Relaxed structures from a DFT study of a Ge dangling bond (backed by two Si and one Ge) near the interface of SiO2 on relaxed Si0.5Ge0.5(001)

They can include metastable forms and reference structures, such as a clean host or a free molecule. Learned potentials proposed many of the starting structures, and made any amorphous part.

A reaction's end (FGe47H3O72Si89), relaxed in r2SCAN:
212
Lattice="11.1006 0 0 0 11.1006 0 0.0499 0.6202 30.3851" pbc="T T T"
O 10.434 5.553 0.131
O 10.956 0.376 0.323
O 5.372 9.189 0.408
O 3.534 10.965 0.445
Ge 6.64 1.165 0.525
Ge 1.683 7.331 0.485
Si 4.696 4.785 0.7
Si 6.618 6.303 0.733
Si 0.967 1.483 0.8
Si 9.931 10.287 0.807
Si 9.524 4.455 0.909
Si 5.854 8.306 1.707
Si 2.711 0.328 1.822
Ge 5.626 2.936 1.919
Si 2.852 5.746 1.876
Ge 0.105 8.576 1.927
Si 8.233 0.17 2.046
Ge 10.978 3.044 2.108
Si 8.193 5.654 2.324
Ge 4.232 7.189 3.226
Ge 4.124 1.595 3.291
Si 1.456 4.39 3.307
Ge 9.728 7.184 3.349
Si 6.978 9.747 3.298
Si 1.531 9.905 3.3
Ge 9.595 1.58 3.457
Si 6.932 4.174 3.55
Ge 5.53 11.185 4.642
Ge 0.034 0.132 4.694
Si 2.784 2.999 4.707
Ge 0.031 5.725 4.716
Ge 5.506 5.684 4.736
Si 2.856 8.538 4.695
Si 8.367 8.531 4.765
Si 8.323 2.926 4.924
Ge 1.426 1.572 6.092
Si 4.109 4.342 6.141
Ge 1.458 7.134 6.091
Ge 6.987 7.085 6.104
Si 4.156 9.885 6.114
Si 9.724 9.893 6.13
Ge 6.927 1.465 6.153
Si 9.731 4.355 6.154
Ge 0.034 2.976 7.515
Ge 5.541 2.957 7.504
Si 2.759 5.702 7.513
Si 8.34 5.693 7.516
Ge 0.035 8.53 7.51
Ge 5.576 8.527 7.49
Si 2.784 11.247 7.486
Si 8.342 11.214 7.525
Ge 4.125 1.552 8.9
Ge 9.702 1.552 8.89
Si 1.421 4.339 8.909
Si 6.979 4.317 8.89
Ge 4.145 7.111 8.877
Ge 9.693 7.111 8.895
Si 1.438 9.895 8.903
Si 6.975 9.874 8.901
Si 2.785 2.982 10.281
Si 8.349 2.963 10.273
Ge 5.551 5.686 10.266
Ge 11.089 5.675 10.286
Si 2.796 8.519 10.28
Si 8.313 8.517 10.273
Ge 0.022 11.25 10.299
Ge 5.57 11.252 10.285
Si 9.668 9.876 11.636
Ge 1.44 1.594 11.696
Ge 6.991 1.582 11.687
Si 4.141 4.333 11.665
Si 9.684 4.311 11.683
Ge 1.425 7.08 11.657
Ge 6.952 7.108 11.67
Si 4.165 9.88 11.661
Si 8.298 5.672 13.031
Ge 11.048 8.477 12.983
Si 2.836 11.263 13.03
Ge 5.591 3.045 13.068
Ge 11.119 3.006 13.108
Si 2.764 5.65 13.065
Ge 5.532 8.511 13.085
Si 8.346 11.239 13.051
Si 1.368 9.885 14.254
Ge 4.243 1.577 14.44
Ge 9.683 7.01 14.415
Si 7.012 9.848 14.43
Ge 9.677 1.579 14.454
Si 1.439 4.337 14.549
Si 6.923 4.456 14.521
Ge 4.072 7.08 14.459
Si 2.586 8.487 15.695
Ge 0.047 11.221 15.745
Si 8.313 3.037 15.798
Si 8.37 8.469 15.787
Si 2.81 2.901 15.881
Ge 5.718 11.248 15.853
Ge 0.037 5.747 15.952
Ge 5.505 5.851 15.981
Ge 3.654 10.293 16.778
Si 1.937 0.919 16.939
Si 10.191 9.412 16.952
Si 0.818 7.747 17.094
Si 7.149 1.577 17.181
Ge 9.817 4.155 17.311
Si 4.214 4.263 17.257
Si 6.94 7.335 17.304
H 10.811 3.085 17.782
O 8.385 0.935 18.082
O 7.629 6.194 18.23
Si 5.472 2.612 18.419
O 3.273 5.071 18.38
O 6.386 8.471 18.363
F 3.656 9.773 18.463
O 9.828 9.855 18.499
O 1.771 0.795 18.592
O 4.307 1.5 18.75
O 1.032 7.617 18.735
Si 8.788 5.431 19.056
Si 8.942 11.01 19.206
Si 2.888 1.506 19.533
O 0.873 5.15 19.541
Si 2.371 4.57 19.636
O 9.822 6.558 19.616
O 2.294 2.987 19.671
Si 0.324 6.649 19.823
Si 6.585 9.104 19.849
O 6.079 3.065 19.855
O 7.635 10.327 19.866
O 9.88 0.682 20.296
O 8.085 4.699 20.326
O 5.198 9.667 20.469
Si 6.647 4.178 20.866
O 5.559 5.371 20.912
O 7.112 7.959 20.894
O 3.161 0.94 21.003
O 2.963 5.03 21.057
O 3.924 7.429 21.085
O 0.666 7.123 21.323
Si 4.195 5.913 21.572
Si 4.353 8.895 21.614
Si 10.421 11.393 21.781
O 9.882 9.889 21.996
O 0.92 11.363 22.042
O 3.046 9.694 22.099
Si 2.52 11.223 22.229
O 6.827 3.462 22.289
Si 6.861 7.916 22.498
O 5.432 8.633 22.824
O 9.778 1.288 22.868
Si 0.539 6.895 22.914
O 6.887 6.396 23.032
O 4.214 5.798 23.188
O 10.998 5.461 23.284
O 8.018 8.652 23.309
Si 9.544 9.106 23.358
O 1.969 7.046 23.631
O 10.638 7.965 23.563
O 3.053 0.668 23.656
Si 6.52 3.036 23.812
O 5.108 2.28 23.944
Si 9.234 1.971 24.221
O 9.692 3.493 24.186
O 7.622 1.949 24.272
Si 3.209 6.318 24.35
Si 10.083 4.993 24.532
Si 7.162 5.901 24.554
O 9.604 10.052 24.629
Si 3.999 1.416 24.736
O 6.577 4.394 24.712
O 8.761 5.894 24.747
O 2.745 5.046 25.218
O 3.928 7.39 25.314
O 3.073 2.464 25.536
O 9.797 1.292 25.581
O 6.506 6.961 25.596
O 4.673 11.516 25.833
O 10.905 5.06 25.914
Si 10.155 10.847 25.879
O 0.658 10.664 26.025
Si 3.147 3.893 26.263
Si 5.178 7.567 26.326
O 5.253 9.125 26.767
O 4.594 4.17 26.927
Si 4.494 10.522 27.114
O 9.467 10.25 27.22
O 2.905 10.278 27.321
Si 1.439 10.911 27.427
O 2.139 3.876 27.501
Si 10.617 5.025 27.496
O 1.386 1.386 27.722
O 4.959 6.682 27.666
O 9.11 5.538 27.82
O 10.806 3.511 28.085
Si 5.15 5.13 28.099
O 0.571 6.047 28.194
Si 1.186 2.867 28.3
O 6.7 4.695 28.255
O 5.015 11.145 28.536
Si 10.147 9.698 28.58
O 0.612 10.159 28.599
O 10.192 8.101 28.744
Si 7.973 5.385 28.957
Si 0.158 7.05 29.4
O 4.402 4.955 29.526
O 7.445 6.785 29.631
H 7.412 2.301 29.674
O 9.319 10.326 29.812
O 1.596 2.856 29.856
O 8.58 4.434 30.141
Si 5.049 11.265 30.176
H 2.765 8.951 30.355

A reaction's end (FGe47H5O73Si89), relaxed in HSE06:
215
Lattice="11.1006 0 0 0 11.1006 0 0.0499 0.6202 30.3851" pbc="T T T"
O 10.403 5.584 0.149
O 10.944 0.368 0.344
O 5.372 9.184 0.415
Ge 6.638 1.162 0.525
Ge 1.676 7.328 0.498
O 3.539 10.956 0.46
Si 4.697 4.794 0.719
Si 0.96 1.473 0.793
Si 6.617 6.302 0.756
Si 9.927 10.275 0.821
Si 9.518 4.465 0.924
Si 5.851 8.307 1.716
Si 2.706 0.329 1.823
Ge 5.625 2.934 1.921
Si 2.849 5.749 1.888
Ge 0.103 8.573 1.943
Si 8.227 0.167 2.049
Ge 10.984 3.049 2.104
Si 8.188 5.654 2.343
Ge 4.226 7.197 3.231
Ge 4.116 1.602 3.293
Si 1.456 4.393 3.313
Si 6.973 9.749 3.302
Si 1.528 9.912 3.305
Ge 9.722 7.189 3.36
Ge 9.591 1.586 3.451
Si 6.923 4.17 3.557
Ge 5.523 11.189 4.638
Ge 0.027 0.139 4.691
Si 2.779 3.006 4.711
Ge 0.026 5.727 4.719
Ge 5.499 5.689 4.734
Si 2.852 8.547 4.698
Si 8.36 8.538 4.77
Si 8.319 2.928 4.925
Ge 1.419 1.578 6.09
Si 4.101 4.35 6.141
Ge 1.453 7.141 6.09
Ge 6.981 7.089 6.103
Si 4.149 9.896 6.114
Si 9.716 9.902 6.129
Ge 6.92 1.467 6.151
Si 9.723 4.361 6.152
Si 2.776 0.156 7.483
Ge 0.027 2.984 7.511
Ge 5.535 2.966 7.498
Si 2.752 5.709 7.511
Si 8.333 5.699 7.512
Ge 0.027 8.539 7.505
Ge 5.569 8.535 7.483
Si 8.335 11.219 7.524
Ge 4.115 1.565 8.896
Ge 9.694 1.562 8.883
Si 1.412 4.348 8.904
Si 6.973 4.326 8.883
Ge 4.137 7.123 8.869
Ge 9.684 7.121 8.891
Si 1.431 9.906 8.896
Si 6.967 9.879 8.896
Si 2.775 2.997 10.276
Si 8.341 2.973 10.263
Ge 5.545 5.699 10.255
Ge 11.08 5.684 10.279
Si 2.788 8.531 10.269
Si 8.302 8.525 10.268
Ge 5.56 11.26 10.274
Ge 11.115 11.261 10.29
Ge 1.418 7.095 11.643
Si 9.657 9.888 11.622
Ge 1.43 1.607 11.689
Ge 6.981 1.591 11.671
Si 9.671 4.322 11.674
Si 4.131 4.353 11.654
Ge 6.942 7.116 11.667
Si 4.153 9.89 11.65
Ge 5.587 3.063 13.043
Si 8.283 5.673 13.027
Ge 11.039 8.492 12.965
Si 8.335 11.248 13.034
Si 2.821 11.268 13.017
Ge 11.106 3.02 13.099
Si 2.763 5.678 13.054
Ge 5.515 8.521 13.077
Si 1.359 9.889 14.245
Ge 4.236 1.595 14.405
Ge 9.659 1.589 14.44
Ge 9.672 7.026 14.391
Si 7.007 9.855 14.41
Si 1.429 4.367 14.522
Si 6.9 4.464 14.519
Ge 4.055 7.107 14.468
Si 2.57 8.512 15.714
Ge 0.031 11.23 15.719
Si 2.801 2.925 15.832
Si 8.295 3.041 15.787
Si 8.363 8.476 15.768
Ge 5.721 11.276 15.818
Ge 11.121 5.765 15.928
Ge 5.492 5.877 15.988
Ge 3.628 10.375 16.712
Si 1.91 0.974 16.897
Si 10.169 9.43 16.944
Si 0.786 7.762 17.085
Si 7.142 1.581 17.183
Si 4.206 4.237 17.231
Ge 9.808 4.166 17.286
Si 6.943 7.351 17.301
H 10.806 3.097 17.759
O 4.018 7.422 17.945
O 8.356 0.949 18.115
O 7.621 6.198 18.22
Si 5.461 2.619 18.399
O 3.221 4.913 18.419
H 3.548 6.704 18.379
H 3.857 8.231 18.448
O 6.536 8.548 18.358
O 1.737 0.848 18.545
F 3.651 9.948 18.451
O 9.795 9.876 18.487
O 4.244 1.575 18.731
O 1.015 7.581 18.725
Si 8.775 5.429 19.039
Si 8.944 11.031 19.227
Si 2.848 1.49 19.536
O 0.854 5.129 19.582
O 9.809 6.545 19.617
Si 2.322 4.495 19.709
O 2.203 2.926 19.847
O 6.07 3.065 19.832
Si 0.305 6.633 19.83
Si 6.648 9.115 19.868
O 7.662 10.364 19.95
O 9.916 0.686 20.3
O 8.075 4.685 20.302
O 5.217 9.61 20.448
Si 6.649 4.156 20.854
O 5.554 5.34 20.933
O 7.159 7.957 20.901
O 3.181 0.836 20.954
O 2.959 5.033 21.077
O 3.95 7.41 21.122
O 0.647 7.127 21.323
Si 4.203 5.89 21.601
Si 4.397 8.876 21.635
Si 10.454 11.4 21.786
O 9.886 9.912 22.02
O 0.951 11.33 22.041
O 3.093 9.666 22.135
Si 2.549 11.191 22.225
O 6.844 3.427 22.266
Si 6.904 7.901 22.5
O 5.488 8.637 22.827
O 9.845 1.311 22.874
Si 0.545 6.909 22.917
O 6.894 6.382 23.028
O 4.221 5.775 23.212
O 10.979 5.491 23.293
O 8.065 8.609 23.318
Si 9.568 9.118 23.376
O 3.078 0.676 23.635
O 1.983 7.025 23.619
O 10.693 8.009 23.581
Si 6.552 3.011 23.794
O 5.158 2.23 23.933
Si 9.284 1.977 24.226
O 9.745 3.496 24.213
O 7.674 1.952 24.256
Si 3.21 6.307 24.363
Si 10.088 5.007 24.549
Si 7.156 5.883 24.549
O 9.578 10.057 24.65
Si 4.027 1.404 24.727
O 6.581 4.372 24.686
O 8.749 5.877 24.757
O 2.747 5.045 25.236
O 3.923 7.387 25.319
O 3.12 2.473 25.514
O 9.827 1.29 25.587
O 6.49 6.939 25.585
O 4.671 11.5 25.835
O 10.901 5.104 25.93
Si 10.154 10.843 25.892
O 0.653 10.627 26.027
Si 3.162 3.887 26.268
Si 5.177 7.559 26.324
O 5.256 9.118 26.762
O 4.594 4.177 26.95
Si 4.493 10.509 27.116
O 9.467 10.264 27.238
O 2.905 10.265 27.316
Si 1.439 10.892 27.42
O 2.14 3.848 27.491
Si 10.612 5.022 27.508
O 1.38 1.37 27.689
O 4.967 6.684 27.668
O 9.109 5.529 27.844
O 10.803 3.495 28.055
Si 5.152 5.138 28.117
O 0.568 6.019 28.232
Si 1.176 2.845 28.278
O 6.698 4.698 28.277
O 5.007 11.128 28.541
Si 10.154 9.696 28.586
O 0.616 10.161 28.603
O 10.209 8.099 28.722
Si 7.971 5.383 28.98
Si 0.149 7.047 29.411
O 4.404 4.98 29.542
H 7.408 2.301 29.672
O 7.439 6.779 29.655
O 1.574 2.823 29.834
O 9.329 10.304 29.826
O 8.579 4.434 30.161
Si 5.047 11.255 30.181
H 2.759 8.943 30.358

A reaction's end (FGe47H5O73Si89), relaxed in HSE06:
215
Lattice="11.1006 0 0 0 11.1006 0 0.0499 0.6202 30.3851" pbc="T T T"
O 10.393 5.588 0.142
O 10.936 0.374 0.347
O 5.361 9.189 0.419
Ge 6.629 1.166 0.526
Ge 1.665 7.33 0.492
O 3.529 10.962 0.457
Si 4.686 4.8 0.723
Si 0.951 1.479 0.802
Si 6.609 6.306 0.759
Si 9.917 10.28 0.814
Si 9.511 4.47 0.921
Si 5.84 8.31 1.718
Si 2.698 0.331 1.822
Ge 5.615 2.937 1.92
Si 2.837 5.752 1.888
Ge 0.092 8.575 1.936
Si 8.217 0.168 2.047
Ge 10.971 3.053 2.109
Si 8.18 5.656 2.344
Ge 4.215 7.199 3.231
Ge 4.108 1.603 3.292
Si 1.447 4.395 3.314
Si 6.965 9.75 3.302
Si 1.518 9.911 3.301
Ge 9.714 7.191 3.358
Ge 9.579 1.587 3.451
Si 6.915 4.171 3.555
Ge 5.513 11.188 4.638
Ge 0.018 0.138 4.688
Si 2.77 3.004 4.71
Ge 0.016 5.727 4.717
Ge 5.489 5.688 4.731
Si 2.84 8.547 4.696
Si 8.35 8.537 4.769
Si 8.307 2.926 4.925
Ge 1.41 1.575 6.088
Si 4.092 4.348 6.139
Ge 1.443 7.139 6.088
Ge 6.97 7.086 6.101
Si 4.137 9.893 6.113
Si 9.707 9.9 6.126
Ge 6.91 1.464 6.15
Si 9.713 4.359 6.15
Ge 0.016 2.98 7.508
Ge 5.524 2.961 7.496
Si 2.741 5.705 7.508
Si 8.322 5.694 7.51
Ge 0.016 8.534 7.503
Ge 5.557 8.53 7.482
Si 8.325 11.215 7.521
Si 2.764 11.252 7.482
Ge 4.106 1.558 8.893
Ge 9.685 1.556 8.88
Si 1.403 4.343 8.901
Si 6.962 4.32 8.881
Ge 4.125 7.115 8.868
Ge 9.673 7.116 8.886
Si 1.419 9.899 8.894
Si 6.956 9.876 8.892
Si 2.764 2.987 10.271
Si 8.331 2.965 10.259
Ge 5.53 5.687 10.253
Ge 11.07 5.679 10.275
Si 2.777 8.526 10.267
Si 8.289 8.517 10.262
Ge 5.551 11.255 10.274
Ge 11.101 11.251 10.29
Ge 1.406 7.091 11.64
Si 4.145 9.883 11.648
Si 9.637 9.879 11.621
Ge 1.422 1.593 11.682
Ge 6.973 1.586 11.672
Si 4.12 4.336 11.654
Si 9.662 4.312 11.667
Ge 6.926 7.109 11.657
Si 2.749 5.665 13.044
Si 8.268 5.665 13.011
Ge 11.021 8.484 12.962
Si 8.315 11.236 13.039
Si 2.819 11.263 13.016
Ge 5.572 3.044 13.053
Ge 11.096 3.002 13.087
Ge 5.509 8.513 13.075
Si 1.342 9.892 14.23
Ge 4.234 1.568 14.427
Ge 9.65 1.574 14.432
Ge 9.651 7.011 14.38
Si 6.982 9.85 14.427
Si 1.42 4.347 14.503
Si 6.898 4.455 14.51
Ge 4.047 7.092 14.455
Si 2.546 8.503 15.674
Ge 0.033 11.232 15.721
Si 2.809 2.933 15.823
Si 8.284 3.024 15.776
Si 8.358 8.474 15.764
Ge 11.099 5.732 15.894
Ge 5.68 11.233 15.872
Ge 5.486 5.858 15.975
Ge 3.58 10.308 16.802
Si 1.915 0.995 16.887
Si 10.183 9.413 16.927
Si 0.78 7.708 17.046
Si 7.133 1.573 17.181
Si 4.193 4.261 17.247
Ge 9.803 4.139 17.27
Si 6.945 7.335 17.289
H 10.801 3.069 17.733
O 8.355 0.955 18.113
O 7.631 6.187 18.202
Si 5.449 2.604 18.409
O 3.233 5.051 18.356
O 6.413 8.471 18.373
O 1.715 1.013 18.53
O 3.398 9.741 18.518
O 9.789 9.865 18.457
O 4.287 1.482 18.718
O 1.012 7.476 18.66
Si 8.773 5.397 19.024
H 4.166 9.841 19.099
Si 8.958 11.024 19.207
H 2.11 9.706 19.386
Si 2.88 1.536 19.526
O 0.846 5.072 19.559
O 9.804 6.506 19.611
Si 2.379 4.598 19.659
O 2.436 3.031 19.849
Si 0.304 6.584 19.805
O 6.046 3.021 19.859
Si 6.645 9.089 19.855
O 7.665 10.326 19.893
F 1.389 9.763 20.015
O 9.914 0.678 20.288
O 8.06 4.647 20.274
O 5.215 9.654 20.43
O 3.151 0.843 20.939
Si 6.639 4.132 20.854
O 5.555 5.323 20.912
O 7.144 7.956 20.905
O 2.94 5.206 21.028
O 4.077 7.471 21.228
O 0.647 7.084 21.294
Si 4.239 5.919 21.613
Si 4.451 8.955 21.709
Si 10.458 11.412 21.781
O 9.937 9.906 22.005
O 0.935 11.436 22.146
O 3.152 9.729 22.215
Si 2.532 11.233 22.238
O 6.845 3.446 22.286
Si 6.94 7.94 22.515
O 9.753 1.3 22.838
Si 0.594 6.894 22.889
O 5.6 8.804 22.854
O 6.827 6.43 23.05
O 4.237 5.698 23.215
O 11.015 5.49 23.295
O 8.17 8.546 23.297
Si 9.651 9.11 23.362
O 3.08 0.742 23.633
O 2.041 7.006 23.57
O 10.792 8.024 23.577
Si 6.545 3.047 23.818
O 5.145 2.284 23.966
Si 9.264 1.984 24.206
O 9.747 3.498 24.174
O 7.656 1.983 24.294
Si 3.239 6.283 24.351
Si 10.095 5.006 24.526
Si 7.163 5.916 24.554
O 9.619 10.046 24.639
Si 4.019 1.437 24.742
O 6.587 4.41 24.705
O 8.762 5.894 24.7
O 2.738 5.063 25.26
O 3.974 7.376 25.278
O 3.101 2.484 25.547
O 9.832 1.296 25.557
O 6.537 6.969 25.62
O 4.665 11.519 25.838
O 10.879 5.087 25.926
Si 10.171 10.854 25.877
O 0.669 10.654 26.031
Si 3.148 3.901 26.29
Si 5.194 7.572 26.321
O 5.249 9.131 26.757
O 4.586 4.184 26.961
Si 4.492 10.524 27.116
O 9.475 10.281 27.223
O 2.906 10.281 27.331
Si 1.441 10.91 27.43
O 2.129 3.871 27.514
Si 10.596 5.024 27.504
O 1.379 1.385 27.713
O 4.959 6.696 27.661
O 9.093 5.535 27.84
O 10.791 3.504 28.067
Si 5.143 5.152 28.12
O 0.549 6.032 28.218
Si 1.167 2.861 28.295
O 6.685 4.705 28.285
O 5.013 11.137 28.542
Si 10.149 9.71 28.576
O 0.613 10.168 28.604
O 10.197 8.112 28.72
Si 7.961 5.39 28.981
Si 0.135 7.055 29.403
O 4.39 5 29.544
H 7.4 2.305 29.674
O 7.431 6.786 29.658
O 9.32 10.32 29.814
O 1.563 2.843 29.851
O 8.57 4.439 30.16
Si 5.04 11.26 30.182
H 2.75 8.944 30.354

A reaction's end (FGe47H3O72Si89), relaxed in HSE06:
212
Lattice="11.1006 0 0 0 11.1006 0 0.0499 0.6202 30.3851" pbc="T T T"
O 10.418 5.571 0.154
O 10.948 0.367 0.347
O 5.374 9.185 0.42
Ge 6.643 1.16 0.529
Ge 1.682 7.325 0.502
O 3.542 10.957 0.462
Si 4.7 4.793 0.724
Si 0.963 1.475 0.794
Si 6.619 6.302 0.761
Si 9.931 10.275 0.823
Si 9.52 4.461 0.925
Si 5.853 8.307 1.72
Si 2.71 0.33 1.824
Ge 5.63 2.932 1.924
Si 2.853 5.746 1.894
Ge 0.108 8.571 1.944
Si 8.231 0.164 2.054
Ge 10.985 3.045 2.109
Si 8.193 5.652 2.345
Ge 4.231 7.194 3.236
Ge 4.121 1.599 3.297
Si 1.46 4.388 3.318
Si 6.979 9.745 3.307
Si 1.534 9.909 3.307
Ge 9.728 7.186 3.364
Ge 9.596 1.581 3.457
Si 6.93 4.167 3.56
Ge 5.528 11.184 4.643
Ge 0.034 0.134 4.696
Si 2.785 3.001 4.716
Ge 0.031 5.722 4.723
Ge 5.506 5.685 4.738
Si 2.857 8.544 4.701
Si 8.366 8.533 4.775
Si 8.325 2.924 4.93
Ge 1.427 1.571 6.096
Si 4.109 4.345 6.145
Ge 1.46 7.136 6.095
Ge 6.988 7.083 6.109
Si 4.156 9.889 6.12
Si 9.724 9.897 6.134
Ge 6.927 1.462 6.155
Si 9.73 4.355 6.158
Ge 0.035 2.978 7.517
Ge 5.542 2.959 7.503
Si 2.761 5.703 7.516
Si 8.341 5.692 7.518
Ge 0.035 8.533 7.51
Ge 5.577 8.528 7.49
Si 2.784 11.248 7.489
Si 8.343 11.214 7.528
Ge 4.126 1.556 8.901
Ge 9.702 1.554 8.89
Si 1.423 4.341 8.909
Si 6.981 4.318 8.89
Ge 4.145 7.114 8.878
Ge 9.693 7.114 8.896
Si 1.44 9.896 8.904
Si 6.977 9.874 8.901
Si 2.785 2.985 10.28
Si 8.35 2.966 10.272
Ge 5.552 5.688 10.263
Ge 11.091 5.677 10.284
Si 2.796 8.522 10.28
Si 8.313 8.519 10.272
Ge 0.024 11.252 10.297
Ge 5.572 11.253 10.282
Si 9.668 9.878 11.63
Ge 1.441 1.597 11.695
Ge 6.992 1.584 11.684
Si 4.142 4.336 11.662
Si 9.684 4.314 11.678
Ge 1.427 7.082 11.655
Ge 6.952 7.109 11.669
Si 4.165 9.883 11.656
Si 8.3 5.671 13.027
Ge 11.047 8.48 12.977
Si 8.349 11.239 13.043
Si 2.839 11.264 13.025
Ge 5.592 3.047 13.062
Ge 11.119 3.011 13.104
Si 2.767 5.651 13.061
Ge 5.53 8.514 13.082
Si 1.37 9.888 14.245
Ge 4.244 1.579 14.434
Ge 9.676 1.582 14.447
Ge 9.683 7.014 14.409
Si 7.016 9.851 14.42
Si 1.44 4.343 14.542
Si 6.926 4.455 14.515
Ge 4.069 7.083 14.458
Si 2.576 8.491 15.688
Ge 0.055 11.227 15.729
Si 8.312 3.037 15.793
Si 8.37 8.475 15.777
Ge 5.722 11.252 15.841
Si 2.812 2.906 15.866
Ge 0.035 5.75 15.943
Ge 5.51 5.852 15.973
Ge 3.655 10.299 16.76
Si 1.946 0.927 16.925
Si 10.191 9.423 16.936
Si 0.807 7.752 17.089
Si 7.145 1.581 17.178
Si 4.214 4.262 17.242
Ge 9.826 4.149 17.302
Si 6.951 7.332 17.294
H 10.821 3.076 17.765
O 8.368 0.948 18.098
O 7.654 6.189 18.201
Si 5.464 2.616 18.407
O 3.274 5.066 18.361
O 6.399 8.458 18.36
F 3.658 9.763 18.435
O 9.828 9.879 18.476
O 1.774 0.813 18.575
O 4.3 1.508 18.735
O 1.009 7.618 18.729
Si 8.791 5.421 19.046
Si 8.94 11.015 19.204
Si 2.885 1.517 19.523
O 0.88 5.154 19.523
Si 2.376 4.577 19.621
O 9.821 6.54 19.623
O 2.297 2.998 19.667
O 6.065 3.073 19.839
Si 0.32 6.643 19.82
Si 6.591 9.097 19.841
O 7.645 10.313 19.86
O 9.876 0.676 20.302
O 8.073 4.69 20.304
O 5.205 9.665 20.451
Si 6.642 4.171 20.856
O 5.558 5.364 20.926
O 7.107 7.959 20.893
O 3.158 0.953 20.992
O 2.968 5.047 21.035
O 3.941 7.436 21.093
O 0.662 7.105 21.322
Si 4.195 5.919 21.572
Si 4.363 8.909 21.605
Si 10.43 11.4 21.785
O 9.9 9.898 22.014
O 0.928 11.374 22.035
O 3.058 9.711 22.084
Si 2.527 11.236 22.22
O 6.833 3.446 22.272
Si 6.858 7.93 22.495
O 5.44 8.664 22.816
O 9.793 1.291 22.875
Si 0.531 6.886 22.913
O 6.868 6.415 23.037
O 4.191 5.798 23.184
O 10.988 5.457 23.288
O 8.021 8.66 23.294
Si 9.545 9.105 23.36
O 3.058 0.675 23.649
O 1.954 7.04 23.642
O 10.629 7.955 23.554
Si 6.527 3.029 23.796
O 5.135 2.243 23.928
Si 9.255 1.967 24.232
O 9.748 3.475 24.227
O 7.646 1.971 24.27
Si 3.199 6.318 24.354
Si 10.083 4.993 24.542
Si 7.144 5.896 24.546
O 9.593 10.023 24.648
Si 4.013 1.41 24.729
O 6.55 4.393 24.684
O 8.74 5.861 24.732
O 2.753 5.05 25.23
O 3.927 7.389 25.31
O 3.109 2.477 25.523
O 9.79 1.265 25.587
O 6.498 6.951 25.598
O 4.667 11.509 25.836
O 10.89 5.109 25.927
Si 10.145 10.824 25.89
O 0.647 10.634 26.03
Si 3.156 3.894 26.268
Si 5.173 7.564 26.324
O 5.247 9.122 26.763
O 4.587 4.177 26.957
Si 4.489 10.516 27.116
O 9.462 10.242 27.237
O 2.9 10.278 27.319
Si 1.432 10.9 27.422
O 2.131 3.858 27.489
Si 10.607 5.03 27.505
O 1.37 1.378 27.693
O 4.958 6.688 27.666
O 9.104 5.538 27.845
O 10.796 3.505 28.057
Si 5.147 5.143 28.118
O 0.566 6.027 28.226
Si 1.17 2.854 28.279
O 6.694 4.705 28.279
O 5.007 11.13 28.543
Si 10.152 9.693 28.59
O 0.611 10.162 28.604
O 10.206 8.098 28.743
Si 7.968 5.388 28.981
Si 0.154 7.044 29.416
O 4.403 4.985 29.546
H 7.416 2.3 29.678
O 7.439 6.783 29.66
O 1.57 2.831 29.835
O 9.328 10.311 29.827
O 8.578 4.437 30.16
Si 5.049 11.255 30.182
H 2.766 8.94 30.363
